{"compound": "ordered Sn0.5Ge0.5S2", "space_group": "P2/m, No. 10", "system": "nanosheet, 2 ML", "method": "r²SCAN+rVV10", "computed E_g [eV]": 1.1}
{"compound": "Cu3Pt", "space_group": "Pm-3m, No. 221", "system": "(111) surface plane, t_film = 8.6 Å", "method": "RPBE", "WF [eV]": 4.8}